Simulation summary

the reaction CO* → C* + O* on Si-terminated tetragonal WSi2(112) precovered with 9.6 CO per nm², 1.24 nm² cell by RPBE//rev-vdW-DF2 (remark: the surface itself rearranges; an adsorbed state may be short-lived; the layer has a lower arrangement that the search missed; the search may have missed a lower arrangement of the layer; may include a further rebuilding of the surface; the layer is metastable; the reactant is unbound in this method, so this means little) => E$_{TS}$ − E$_{IS}$, with the adsorbed reactant as initial state 1.58 eV
vacuum-separated HfO$_{2}$ (001) slab containing 4 cation planes and constructed from the tetragonal structure (space group P42/nmc), Miller indices based on a 3.6 × 3.6 × 5.2 Å unit cell, relaxed in-plane lattice constants, areas taken before relaxation, unpassivated by one-shot HSE06 on r²SCAN+rVV10 orbitals and geometries (remark: not checked against measurements; the film left that phase as it relaxed, and what it became depends on the search) => surface excess energy per unit area relative to the parent crystal, averaged over both sides 0.655 J/m^2, ΔE vs. bulk monoclinic (P21/c) 415.2 meV per cation
MgO (space group Fm-3m), Al on Mg's site next to a vacancy of Mg, charge 0, spin 1/2, about Cs symmetry, nucleus: Mg with 6 O at 2.03 to 2.15 Å, 2.15 Å from the atom with the most spin, mean of 2 alike by HSE06 (remark: HSE06, which gave the structure, may spread the hole too far; its structure isn't quite that of the measured centre) => ²⁵Mg nuclear quadrupole coupling constant 3.89 MHz, electric field gradient asymmetry parameter 0.88, integrated spin magnetization in the atom's Voronoi volume -0.005 electrons, spin-up minus spin-down s occupation in the atom's PAW sphere -0.001 electrons, p-orbital spin population in the atom's PAW sphere -0.001 electrons, d-projected spin magnetization within the atom's PAW sphere -0.001 electrons
α-tin(II) oxide, H interstitial paired with a F substitutional on O, charge 0, C2 but nearly C2v symmetry, local vibrational mode: the 3rd highest of 3 by PBEsol at r²SCAN's lattice => harmonic vibrational frequency 579 cm⁻¹